Relaxed structures from a DFT study of the ligand transfer F* + SiCl3(CH3) → Cl* + SiFCl2(CH3), which hands Cl to a top Li atom (originally bonded to 5 F) on LiF(100)

They can include metastable forms and reference structures, such as a clean host or a free molecule. Learned potentials proposed many of the starting structures, and made any amorphous part.

A slab (CCl3F75H3Li75Si), relaxed in r2SCAN+rVV10 with the first 60 atoms held:
158
Lattice="11.5842 0 0 -5.4514 10.2214 0 0 0 27.5" pbc="T T F"
F 0 0 6
F 2.726 0.682 6
F 5.452 1.363 6
F 8.177 2.044 6
F -0.681 2.726 6
F 2.045 3.407 6
F 4.77 4.088 6
F 7.496 4.77 6
F -1.363 5.451 6
F 1.363 6.133 6
F 4.089 6.814 6
F 6.814 7.496 6
F -2.044 8.177 6
F 0.682 8.859 6
F 3.407 9.54 6
Li 7.155 0.34 6.057
Li 9.881 1.022 6.057
Li 1.022 1.703 6.057
Li 3.748 2.385 6.057
Li 6.473 3.066 6.057
Li 9.199 3.748 6.058
Li 0.341 4.429 6.057
Li 3.066 5.111 6.057
Li 5.792 5.792 6.057
Li -3.066 6.473 6.057
Li -0.341 7.155 6.058
Li 2.385 7.836 6.057
Li 5.111 8.518 6.057
Li -3.748 9.199 6.057
Li -1.022 9.881 6.058
Li 0 0 7.998
F 7.155 0.341 8.009
Li 2.725 0.681 7.998
F 9.881 1.022 8.008
Li 5.451 1.363 7.999
F 1.023 1.704 8.008
Li 8.177 2.044 7.998
F 3.748 2.385 8.009
Li -0.682 2.725 7.998
F 6.474 3.067 8.008
Li 2.044 3.407 7.998
F 9.2 3.748 8.008
Li 4.77 4.088 7.998
F 0.341 4.429 8.008
Li 7.495 4.77 7.998
F 3.067 5.111 8.009
Li -1.363 5.451 7.998
F 5.793 5.792 8.008
Li 1.363 6.133 7.998
F -3.066 6.474 8.008
Li 4.088 6.814 7.998
F -0.34 7.155 8.008
Li 6.814 7.495 7.998
F 2.385 7.837 8.009
Li -2.045 8.177 7.998
F 5.111 8.518 8.008
Li 0.681 8.858 7.998
F -3.747 9.199 8.008
Li 3.407 9.54 7.998
F -1.022 9.881 8.008
F 0 0 9.993
Li 7.155 0.342 9.992
F 2.725 0.681 9.993
Li 9.881 1.023 9.993
F 5.452 1.364 9.992
Li 1.022 1.704 9.992
F 8.178 2.044 9.994
Li 3.749 2.386 9.993
F -0.681 2.725 9.993
Li 6.474 3.068 9.995
F 2.044 3.406 9.992
Li 9.199 3.748 9.994
F 4.77 4.089 9.994
Li 0.34 4.429 9.994
F 7.496 4.771 9.995
Li 3.067 5.11 9.993
F -1.363 5.452 9.994
Li 5.793 5.792 9.996
F 1.363 6.132 9.992
Li -3.067 6.473 9.996
F 4.089 6.814 9.993
Li -0.341 7.154 9.992
F 6.815 7.495 9.994
Li 2.385 7.836 9.992
F -2.044 8.177 9.993
Li 5.112 8.517 9.992
F 0.682 8.859 9.992
Li -3.748 9.198 9.992
F 3.408 9.541 9.993
Li -1.022 9.881 9.993
Li 0 0.001 11.986
F 7.156 0.341 11.978
Li 2.728 0.684 11.985
F 9.883 1.02 11.981
Li 5.453 1.365 11.988
F 1.021 1.7 11.981
Li 8.177 2.047 11.99
F 3.746 2.384 11.977
Li -0.682 2.727 11.99
F 6.473 3.065 11.978
Li 2.044 3.408 11.988
F 9.201 3.746 11.979
Li 4.772 4.09 11.992
F 0.342 4.427 11.977
Li 7.495 4.772 11.998
F 3.064 5.11 11.976
Li -1.365 5.451 11.992
F 5.792 5.795 11.986
Li 1.362 6.132 11.987
F -3.067 6.476 11.986
Li 4.088 6.81 11.987
F -0.338 7.155 11.975
Li 6.816 7.488 11.995
F 2.384 7.839 11.975
Li -2.041 8.173 11.987
F 5.113 8.52 11.976
Li 0.682 8.859 11.986
F -3.75 9.2 11.976
Li 3.404 9.541 11.984
F -1.021 9.883 11.975
Li 7.155 0.342 13.93
Li 9.878 1.025 13.931
Li 1.023 1.707 13.931
Li 3.748 2.386 13.929
Li 6.474 3.069 13.935
Li 9.197 3.749 13.937
Li 0.341 4.43 13.931
Li 3.064 5.112 13.927
Li -0.339 7.157 13.927
Li 2.382 7.835 13.927
Li 5.092 8.512 13.905
Li -3.728 9.203 13.905
Li -1.017 9.882 13.927
F 2.724 0.681 13.992
F 5.451 1.362 13.989
F 8.178 2.042 13.991
F -0.681 2.721 13.992
F 2.042 3.406 13.99
F 4.761 4.083 13.984
F 7.497 4.764 13.976
F -1.352 5.449 13.983
Li 5.79 5.786 13.964
F 1.363 6.134 13.988
Li -3.061 6.469 13.964
F 4.08 6.821 13.973
F 6.812 7.507 14.014
F -2.038 8.187 13.974
F 0.684 8.859 13.987
F 3.409 9.54 13.992
F 6.135 10.213 14.005
H 6.482 8.853 16.167
Cl 5.575 5.643 16.778
Cl -2.796 6.433 16.773
C 6.535 8.668 17.241
Si 6.967 6.914 17.568
H 5.568 8.902 17.688
H -4.294 9.325 17.677
Cl 7.056 6.565 19.576

A slab (CCl3F75H3Li75Si), relaxed in r2SCAN+rVV10 with the first 60 atoms held:
158
Lattice="11.5842 0 0 -5.4514 10.2214 0 0 0 27.5" pbc="T T F"
F 0 0 6
F 2.726 0.682 6
F 5.452 1.363 6
F 8.177 2.044 6
F -0.681 2.726 6
F 2.045 3.407 6
F 4.77 4.088 6
F 7.496 4.77 6
F -1.363 5.451 6
F 1.363 6.133 6
F 4.089 6.814 6
F 6.814 7.496 6
F -2.044 8.177 6
F 0.682 8.859 6
F 3.407 9.54 6
Li 7.155 0.34 6.057
Li 9.881 1.022 6.057
Li 1.022 1.703 6.057
Li 3.748 2.385 6.057
Li 6.473 3.066 6.057
Li 9.199 3.748 6.058
Li 0.341 4.429 6.057
Li 3.066 5.111 6.057
Li 5.792 5.792 6.057
Li -3.066 6.473 6.057
Li -0.341 7.155 6.058
Li 2.385 7.836 6.057
Li 5.111 8.518 6.057
Li -3.748 9.199 6.057
Li -1.022 9.881 6.058
Li 0 0 7.998
F 7.155 0.341 8.009
Li 2.725 0.681 7.998
F 9.881 1.022 8.008
Li 5.451 1.363 7.999
F 1.023 1.704 8.008
Li 8.177 2.044 7.998
F 3.748 2.385 8.009
Li -0.682 2.725 7.998
F 6.474 3.067 8.008
Li 2.044 3.407 7.998
F 9.2 3.748 8.008
Li 4.77 4.088 7.998
F 0.341 4.429 8.008
Li 7.495 4.77 7.998
F 3.067 5.111 8.009
Li -1.363 5.451 7.998
F 5.793 5.792 8.008
Li 1.363 6.133 7.998
F -3.066 6.474 8.008
Li 4.088 6.814 7.998
F -0.34 7.155 8.008
Li 6.814 7.495 7.998
F 2.385 7.837 8.009
Li -2.045 8.177 7.998
F 5.111 8.518 8.008
Li 0.681 8.858 7.998
F -3.747 9.199 8.008
Li 3.407 9.54 7.998
F -1.022 9.881 8.008
F -0.001 0 9.994
Li 7.155 0.34 9.993
F 2.726 0.682 9.993
Li 9.881 1.021 9.993
F 5.452 1.364 9.993
Li 1.023 1.702 9.993
F 8.178 2.044 9.993
Li 3.748 2.385 9.994
F -0.68 2.725 9.993
Li 6.473 3.067 9.994
F 2.044 3.407 9.994
Li 9.199 3.748 9.992
F 4.77 4.089 9.995
Li 0.341 4.43 9.993
F 7.496 4.77 9.994
Li 3.067 5.111 9.995
F -1.362 5.451 9.993
Li 5.792 5.792 9.995
F 1.363 6.132 9.994
Li -3.067 6.474 9.993
F 4.089 6.814 9.994
Li -0.34 7.155 9.993
F 6.814 7.495 9.993
Li 2.386 7.836 9.995
F -2.044 8.178 9.993
Li 5.11 8.517 9.994
F 0.681 8.858 9.994
Li -3.748 9.2 9.994
F 3.407 9.54 9.994
Li -1.022 9.882 9.993
F 7.156 0.341 11.98
Li 2.725 0.681 11.99
F 9.88 1.023 11.981
Li 5.451 1.364 11.99
F 1.021 1.704 11.98
Li 8.174 2.04 11.985
F 3.747 2.383 11.978
Li -0.678 2.723 11.986
F 6.477 3.066 11.98
Li 2.045 3.406 11.989
F 9.201 3.746 11.974
Li 4.77 4.091 11.991
F 0.337 4.429 11.981
Li 7.492 4.774 11.99
F 3.063 5.111 11.978
Li -1.362 5.454 11.986
F 5.793 5.79 11.983
Li 1.364 6.134 11.99
F -3.062 6.473 11.976
Li 4.092 6.812 11.995
F -0.339 7.153 11.979
Li 6.811 7.495 11.99
F 2.384 7.836 11.98
Li -2.043 8.182 11.985
F 5.109 8.519 11.979
Li 0.683 8.859 11.989
F -3.748 9.202 11.977
Li 3.408 9.538 11.99
F -1.019 9.883 11.975
Li -5.451 10.219 11.991
Li 7.154 0.338 13.931
Li 9.882 1.016 13.932
Li 1.024 1.701 13.933
Li 3.747 2.385 13.931
Li 6.467 3.069 13.932
Li 9.197 3.729 13.897
Li 0.345 4.428 13.93
Li 3.067 5.111 13.929
Li -3.067 6.496 13.92
Li -0.339 7.162 13.932
Li 2.387 7.835 13.934
Li 5.113 8.513 13.939
Li -3.749 9.198 13.936
Li -1.022 9.882 13.928
F 0 0.001 13.992
F 2.726 0.681 13.991
F 5.453 1.363 13.991
F 8.176 2.046 13.998
F -0.685 2.727 13.993
F 2.042 3.407 13.991
F 4.765 4.083 13.977
F 7.512 4.77 13.989
F -1.367 5.45 14.008
Li 5.795 5.794 13.964
F 1.359 6.132 13.991
F 4.084 6.813 13.989
F 6.815 7.498 13.97
F -2.037 8.183 13.97
F 0.683 8.859 13.99
F 3.407 9.541 13.992
H -2.354 4.692 16.094
Cl 5.797 5.442 16.8
H 8.382 3.445 17.046
C 8.849 4.43 17.082
Cl -3.257 7.56 17.065
Si 7.651 5.715 17.623
H -1.895 4.4 17.777
Cl 7.419 5.696 19.649

A slab (CCl3F75H3Li75Si), relaxed in r2SCAN+rVV10 with the first 60 atoms held:
158
Lattice="11.5842 0 0 -5.4514 10.2214 0 0 0 27.5" pbc="T T F"
F 0 0 6
F 2.726 0.682 6
F 5.452 1.363 6
F 8.177 2.044 6
F -0.681 2.726 6
F 2.045 3.407 6
F 4.77 4.088 6
F 7.496 4.77 6
F -1.363 5.451 6
F 1.363 6.133 6
F 4.089 6.814 6
F 6.814 7.496 6
F -2.044 8.177 6
F 0.682 8.859 6
F 3.407 9.54 6
Li 7.155 0.34 6.057
Li 9.881 1.022 6.057
Li 1.022 1.703 6.057
Li 3.748 2.385 6.057
Li 6.473 3.066 6.057
Li 9.199 3.748 6.058
Li 0.341 4.429 6.057
Li 3.066 5.111 6.057
Li 5.792 5.792 6.057
Li -3.066 6.473 6.057
Li -0.341 7.155 6.058
Li 2.385 7.836 6.057
Li 5.111 8.518 6.057
Li -3.748 9.199 6.057
Li -1.022 9.881 6.058
Li 0 0 7.998
F 7.155 0.341 8.009
Li 2.725 0.681 7.998
F 9.881 1.022 8.008
Li 5.451 1.363 7.999
F 1.023 1.704 8.008
Li 8.177 2.044 7.998
F 3.748 2.385 8.009
Li -0.682 2.725 7.998
F 6.474 3.067 8.008
Li 2.044 3.407 7.998
F 9.2 3.748 8.008
Li 4.77 4.088 7.998
F 0.341 4.429 8.008
Li 7.495 4.77 7.998
F 3.067 5.111 8.009
Li -1.363 5.451 7.998
F 5.793 5.792 8.008
Li 1.363 6.133 7.998
F -3.066 6.474 8.008
Li 4.088 6.814 7.998
F -0.34 7.155 8.008
Li 6.814 7.495 7.998
F 2.385 7.837 8.009
Li -2.045 8.177 7.998
F 5.111 8.518 8.008
Li 0.681 8.858 7.998
F -3.747 9.199 8.008
Li 3.407 9.54 7.998
F -1.022 9.881 8.008
F 0 0 9.994
Li 7.155 0.341 9.992
F 2.725 0.681 9.993
Li 9.881 1.022 9.993
F 5.451 1.363 9.992
Li 1.023 1.705 9.993
F 8.179 2.045 9.992
Li 3.747 2.385 9.993
F -0.68 2.726 9.993
Li 6.474 3.066 9.992
F 2.045 3.408 9.994
Li 9.201 3.748 9.992
F 4.77 4.089 9.994
Li 0.342 4.43 9.994
F 7.496 4.771 9.993
Li 3.066 5.111 9.996
F -1.363 5.452 9.994
Li 5.791 5.793 9.993
F 1.364 6.133 9.995
Li -3.066 6.474 9.993
F 4.088 6.814 9.995
Li -0.34 7.155 9.995
F 6.814 7.496 9.993
Li 2.385 7.836 9.996
F -2.045 8.177 9.994
Li 5.11 8.517 9.993
F 0.682 8.858 9.994
Li -3.748 9.199 9.993
F 3.407 9.54 9.994
Li -1.022 9.88 9.993
Li 0.002 0.005 11.987
F 7.155 0.343 11.975
Li 2.725 0.682 11.989
F 9.883 1.023 11.978
Li 5.452 1.362 11.986
F 1.022 1.702 11.98
Li 8.18 2.044 11.986
F 3.748 2.383 11.976
Li -0.679 2.727 11.99
F 6.477 3.067 11.974
Li 2.046 3.41 11.992
F 9.2 3.749 11.978
Li 4.767 4.086 11.987
F 0.34 4.427 11.978
Li 7.499 4.768 11.984
F 3.07 5.112 11.986
Li -1.36 5.452 11.99
F 5.793 5.794 11.977
Li 1.366 6.133 11.995
F -3.069 6.474 11.98
Li 4.081 6.812 11.994
F -0.344 7.155 11.977
Li 6.815 7.496 11.987
F 2.388 7.837 11.986
Li -2.043 8.177 11.99
F 5.112 8.516 11.978
Li 0.682 8.857 11.991
F -3.75 9.197 11.982
Li 3.403 9.541 11.988
F -1.025 9.881 11.976
Li 7.156 0.343 13.927
Li 9.881 1.026 13.931
Li 1.026 1.708 13.937
Li 3.752 2.385 13.927
Li 6.477 3.062 13.923
Li 9.202 3.748 13.93
Li 0.343 4.432 13.934
Li 5.796 5.772 13.906
Li -3.063 6.472 13.931
Li -0.339 7.154 13.933
Li 5.105 8.536 13.906
Li -3.745 9.201 13.931
Li -1.022 9.882 13.928
F 0.002 -0.001 13.997
F 2.727 0.68 13.991
F 5.453 1.364 13.986
F 8.178 2.046 13.987
F -0.681 2.725 13.992
F 2.044 3.399 13.984
F 4.78 4.085 13.975
F 7.496 4.77 13.99
Li 3.062 5.106 13.964
F -1.365 5.451 13.99
F 1.357 6.131 13.973
F 4.098 6.817 14.017
F 6.806 7.492 14.004
Li 2.377 7.839 13.964
F -2.048 8.176 13.991
F 0.673 8.868 13.979
F 3.413 9.548 13.977
H 5.336 7.146 16.16
Cl 2.964 4.841 16.788
Cl 2.11 8.034 16.762
C 5.149 7.149 17.235
Si 3.408 6.678 17.57
H 5.346 8.15 17.624
H 5.83 6.445 17.716
Cl 3.056 6.598 19.577

A slab (ClF74Li75), relaxed in r2SCAN+rVV10 with the first 60 atoms held:
150
Lattice="11.5842 0 0 -5.4514 10.2214 0 0 0 27.5" pbc="T T F"
F 0 0 6
F 2.726 0.682 6
F 5.452 1.363 6
F 8.177 2.044 6
F -0.681 2.726 6
F 2.045 3.407 6
F 4.77 4.088 6
F 7.496 4.77 6
F -1.363 5.451 6
F 1.363 6.133 6
F 4.089 6.814 6
F 6.814 7.496 6
F -2.044 8.177 6
F 0.682 8.859 6
F 3.407 9.54 6
Li 7.155 0.34 6.057
Li 9.881 1.022 6.057
Li 1.022 1.703 6.057
Li 3.748 2.385 6.057
Li 6.473 3.066 6.057
Li 9.199 3.748 6.058
Li 0.341 4.429 6.057
Li 3.066 5.111 6.057
Li 5.792 5.792 6.057
Li -3.066 6.473 6.057
Li -0.341 7.155 6.058
Li 2.385 7.836 6.057
Li 5.111 8.518 6.057
Li -3.748 9.199 6.057
Li -1.022 9.881 6.058
Li 0 0 7.998
F 7.155 0.341 8.009
Li 2.725 0.681 7.998
F 9.881 1.022 8.008
Li 5.451 1.363 7.999
F 1.023 1.704 8.008
Li 8.177 2.044 7.998
F 3.748 2.385 8.009
Li -0.682 2.725 7.998
F 6.474 3.067 8.008
Li 2.044 3.407 7.998
F 9.2 3.748 8.008
Li 4.77 4.088 7.998
F 0.341 4.429 8.008
Li 7.495 4.77 7.998
F 3.067 5.111 8.009
Li -1.363 5.451 7.998
F 5.793 5.792 8.008
Li 1.363 6.133 7.998
F -3.066 6.474 8.008
Li 4.088 6.814 7.998
F -0.34 7.155 8.008
Li 6.814 7.495 7.998
F 2.385 7.837 8.009
Li -2.045 8.177 7.998
F 5.111 8.518 8.008
Li 0.681 8.858 7.998
F -3.747 9.199 8.008
Li 3.407 9.54 7.998
F -1.022 9.881 8.008
F 7.51 4.765 9.948
F 0.002 0.003 10.001
Li 7.16 0.336 9.997
F 2.729 0.679 10.001
Li 9.883 1.014 9.996
F 5.455 1.363 9.996
Li 1.038 1.704 9.998
F 8.183 2.048 9.995
Li 3.748 2.403 10.009
F -0.682 2.728 10.002
Li 6.456 3.057 9.978
F 2.04 3.405 9.999
Li 9.212 3.741 9.976
F 4.776 4.082 9.983
Li 0.351 4.435 10.004
Li 3.07 5.11 10.009
F -1.374 5.45 10.005
Li 5.764 5.805 9.976
F 1.35 6.131 9.999
Li -3.071 6.492 9.977
F 4.083 6.822 9.986
Li -0.334 7.149 10.003
F 6.822 7.497 9.989
Li 2.388 7.829 10.006
F -2.047 8.17 10.001
Li 5.113 8.508 10.006
F 0.676 8.86 9.997
Li -3.758 9.193 10.007
F 3.409 9.546 10.001
Li -1.024 9.882 9.988
Li 7.446 4.787 11.79
F 5.825 5.777 11.903
F 7.159 0.36 11.991
Li 2.734 0.697 12.004
F 9.883 1.041 11.997
Li 5.432 1.352 11.965
F 1.037 1.699 11.983
Li 8.181 2.05 11.98
F 3.768 2.393 12.001
Li -0.634 2.702 11.962
F 6.516 3.081 11.984
Li 2.09 3.443 12.025
F 9.167 3.768 12.01
F 0.314 4.425 12.008
F 3.062 5.112 11.959
Li -1.381 5.452 11.998
Li 1.394 6.121 12.023
F -3.097 6.441 12.026
Li 4.099 6.763 12.026
F -0.372 7.143 12.002
F 2.36 7.849 11.977
Li -2.04 8.204 11.969
F 5.124 8.525 11.987
Li 0.683 8.852 11.991
F -3.744 9.179 12.005
Li 3.408 9.525 11.997
F -1.022 9.879 11.97
Li -5.437 10.205 11.993
Li 4.775 4.163 12.059
Li 6.766 7.436 12.056
Li 7.148 0.291 13.945
Li 9.923 0.975 13.947
Li 6.373 2.855 13.899
Li 9.406 3.618 13.905
Li -2.988 6.686 13.934
F 4.029 6.91 13.906
Li 5.108 8.501 13.945
Li -1.026 9.894 13.942
F 2.729 0.692 13.993
F 5.448 1.299 13.98
Li 1.064 1.699 13.952
F 8.156 2.192 14.023
Li 3.749 2.44 13.999
F -0.627 2.689 13.991
F 2.051 3.416 14
F 4.98 4.058 13.957
Li 0.372 4.41 13.954
F -1.545 5.403 14.038
F 1.273 6.124 14.009
Li -0.316 7.19 13.959
Li 2.381 7.843 13.971
F -2.014 8.221 13.996
F 0.687 8.854 13.983
Li -3.755 9.232 13.964
F 3.398 9.6 13.987
F 6.145 10.197 13.991
F 6.85 7.415 14.079
Li 2.884 5.142 14.434
Li 5.233 5.803 14.742
Cl 3.873 5.346 16.517
